Calculated properties

With HSE06@PBE, we obtain for a sheet of GaSe an ionization potential of 6.28 eV.
Calculations on a two-dimensional crystal of platinum disulfide (in the PtSe2 lattice) with DFT-r2SCAN yield an ionization potential of 6.49 eV.
Calculations on a sheet of LiBiBr4 (+1% biaxial strain in its plane) with DFT-PBE yield an ionization potential of 7.07 eV.
Calculations on a two-dimensional crystal of SnSeTe with DFT-r2SCAN (remark: doubtful) yield an ionization potential of 5.29 eV.